Calculated properties

formula; symmetry; case; theory; potential energy offset for electrons across the fault, cation-face side minus anion-face side [eV]
AlSb; F-43m; (111) ISF; PBEsol on r2SCAN geometries; 0.008
AlAs; F-43m; intrinsic stacking fault on (111), under 2% compressive biaxial strain in the plane; LDA on r2SCAN geometries; 0.031
SiC; P6_3mc; intrinsic I2 fault on the (0001) plane; LDA on r2SCAN geometries; -0.251
ZnO; P6_3mc; I1 stacking fault on (0001), biaxially compressed by 2% in the plane; HSE06 on r2SCAN geometries; -0.063
AlN; P6_3mc; I1 stacking fault on (0001); PBEsol on r2SCAN geometries; -0.277
InAs; F-43m; (111) coherent twin boundary, rotational twin, 3% compressive strain normal to the plane, including the work against the corresponding constant stress; PBEsol on r2SCAN geometries; 0.015
ZnSe; F-43m; intrinsic stacking fault on (111), under 2% tensile biaxial strain in the plane; PBEsol on r2SCAN geometries; 0.027
InP; F-43m; (111) ISF, 3% compressive strain normal to the plane, including the work done against the constant normal stress; HSE06 on r2SCAN geometries; 0.045
GaSb; F-43m; (111) ISF, εzz = +3% (z ∥ plane normal), enthalpy at the corresponding fixed σzz; LDA on r2SCAN geometries; -0.024